Simulation summary

r2SCAN+rVV10 run on Mo(110) (clean surface), reaction Ru(tmm)(CO)3 → Ru(tmm)(CO)2* + CO* (Ru(tmm)(CO)3 = tricarbonyl(trimethylenemethane)ruthenium) at a full inhibitor layer of 3-hexyne (bound by hexyne → C6H9* + ½ H2; 3.3 per nm²), A = 1.54 nm² per cell (remark: not checked against measurements) finished: energy of the adsorbed products relative to the separated reactants = -0.47 eV